{"formula": "gaseous MoH2Cl2⁺", "case": "quartet, rearranged, cation of: dichlorodihydridomolybdenum", "xc": "ωB97X-D3(BJ)", "remark": "a ground state's spin is unsure", "shortest Mo–H distance [Å]": 1.989, "shortest Mo–Cl distance [Å]": 2.182}
{"formula": "gaseous MoH4⁺", "case": "quartet, rearranged, cation of: molybdenum tetrahydride", "xc": "ωB97X-D3(BJ)", "shortest Mo–H distance [Å]": 1.654}